amorphous InGaZnO₄, O atom (bonded to 2 Ga and 1 Zn; 2.63 Å from the defect) at interstitial H (charge -1; as H on metal; nearest metals Zn at 1.6 Å, Zn at 1.7 Å, Zn at 3.0 Å, Ga at 3.1 Å and Zn at 3.2 Å) | HSE06 on r2SCAN geometries (remark: such values missed their lab check; a learned potential made the glass; usually not the lowest form at this charge) | ¹⁷O NMR quadrupolar coupling parameter C_Q 5.83 MHz